| compound | space group | method | m_e* [m_0] |
|---|---|---|---|
| orthorhombic FrMgGaF6 | Imma | r2SCAN meta-GGA | 0.49 |
| SrLaO2Br | Cmcm | r2SCAN meta-GGA | 0.53 |
| triclinic C5H6N4 | P-1 | r2SCAN+rVV10 | 2.80 |
| triclinic CaBi2F12 | P-1 | r2SCAN+rVV10 | 1.20 |
| monoclinic C14H12Fe2N2O6 | P2_1/c | r2SCAN+rVV10 | 7.60 |
| triclinic K2FeSnCl6 | P-1 | r2SCAN+U+rVV10 | 2.60 |
| β-Sn2P2O7 | P-1 | r2SCAN meta-GGA | 1.10 |
| monoclinic Rb2Ag2PuS4 | C2/m | r2SCAN+rVV10 | 7.10 |